{"compound": "hydrogen interstitial in a-InGaZnO4", "system": "E_F = E_CBM, μ = ½E(H2)", "method": "r2SCAN", "remark": "a learned potential made the glass; not checked against measurements", "standard deviation over samples of the formation energy at the most stable site, charge +1 [eV]": 0.08, "sample-to-sample standard deviation of the defect formation energy at the lowest-energy site (q = -1, only hydride configurations counted at q = -1) [eV]": 0.13}